DFT results

triclinic Li₈TaO₆ [P1̄] by DFT-r2SCAN → isochoric specific heat at 298 K 0.810 J/(g K)